Calculations on an O atom (neighbours Ga at 1.83 Å (which has 4 O), In at 2.12 Å (5 O), In at 2.14 Å (6 O); 3.62 Å from the defect) at an O vacancy (charge 0; the missing O was bonded to 2 In and 1 Ga; nearest metals Ga at 1.6 Å, In at 2.0 Å, In at 2.6 Å, In at 2.9 Å and In at 3.7 Å) in amorphous InGaO_x (In/Ga = 3/1) with r2SCAN meta-GGA (remark: such values missed their lab check; a learned potential made the glass) yield a C_Q (e²qQ/h) of ¹⁷O of 5.57 MHz and a quadrupolar asymmetry parameter ηQ of 0.31. Calculations on the gas-phase ligand exchange Pt(CH3)3Cp + AlH3 → PtH(CH3)2Cp + AlH2(CH3) with ωB97X-D3(BJ) yield a TS entropy at 298 K and 1 bar relative to separated reactants (singlet pathway, step 2 of 2) of -176.0 J/(mol K) and a zero-point vibrational energy (ZPVE) of the transition state relative to the separated reactants for singlet step 2 of 2 of 11.8 kJ/mol. Calculations on the reaction 1/2 S2(g) → S(surface) on Al(110) + 17.8 S/nm² (adsorbed on the bare surface) (periodic surface cell, 0.90 nm² in area) with r²SCAN+rVV10 (remark: this method missed its lab check; a rebuilt layer, which a real surface needn't reach) yield a mean differential reaction energy over the range from zero to this coverage of -2.65 eV and a ΔEr averaged over the coverage interval starting at 13.3 nm⁻² and ending at this coverage of -2.51 eV. With r²SCAN ΔSCF on r²SCAN+rVV10 geometries, we obtain for a Si atom (in C3H9Si; bonded to 3 C, and to O of the surface) of reacted SiMe3Cl (split into C3H9Si (on O) and Cl (with no bond to the surface)) on OH/H-terminated Ge(100)-(2×1) (one of each per dimer, all OH on the same side of the dimer row) (adsorption density 0.78 nm⁻²) (remark: its lab check passed, but had no case like this; other products may be lower) a Si 2p3/2 core-level binding energy (CLBE, from the surface's pre-adsorption vacuum level, aligned to one measured peak) of 105.88 eV. Calculations on RuH(PF3)2 adsorbate on Ru/Si-terminated RuSi(110) in the CsCl structure with rev-vdW-DF2 yield a q_Bader(ads) of -0.56 e, an adsorption-induced work function change at a coverage of one adsorbate per 0.97 nm² of 0.31 eV and a largest harmonic frequency of the adsorbed species of 1263 cm-1. Calculations on gaseous H2NCH2CH2NH2 (name: ethylenediamine) with CCSD(T)//ωB97X-D3(BJ) yield a VIE of 9.29 eV and an adiabatic ionization energy of 8.22 eV. With RPBE-D3//r²SCAN+rVV10, we obtain for InMe3 adsorbed on amorphous SiO2 with 2.1 OSiMe3 and 2.1 OH per nm² (coverage 0.69 per nm², intact) (remark: not checked against measurements; distant slab atoms move, so it may depend on the cell's size; one small patch, and a learned potential made the glass; the surface is metastable, as it has a lower form) an adsorption energy E_ads (negative = exothermic) of -0.65 eV. With r²SCAN+rVV10, we obtain for Lu-doped polar orthorhombic HfO2 (Pca2₁) with Lu on 12.5% of cation sites and charge-compensating vacancies on 3.12% of O sites (zero stress, one Hf28Lu4O62 special quasirandom structure (SQS)) an ECN of Lu of 6.7, a d_mean(Lu), bond length of 2.248 Å, an ECN of Hf of 6.5, a d_mean(Hf), bond length of 2.123 Å, an ECN of O of 3.4 and a d_mean(O), bond length of 2.134 Å.